DFT results

According to rev-vdW-DF2, HCOOH on Cp-precovered Ru(0001) (1.9 Cp/nm²) (cell cross-section 1.59 nm^2) (remark: this method missed its lab check on clean surfaces; the clean surface's cell may differ in width) has a change in E_ads with respect to the pristine surface (positive = less strongly bound) of 0.10 eV.